crystal & symmetry & case & functional & remark & longest B-N distance at maximum stress among pairs that are neighbours in the undeformed lattice [Å] & longest Al-N distance at maximum stress among pairs that are neighbours in the undeformed lattice [Å] \\
\hline
AlN & P6₃mc & ordered alloy with B substituting for 1 of 8 Al atoms, wurtzite-type, uncharged Al₇BN₈ cell in space group P3m1, [0001] tensile loading with all other stresses relaxed to zero & r²SCAN & the structure may change to another form before the highest stress & 3.23 & 2.27 \\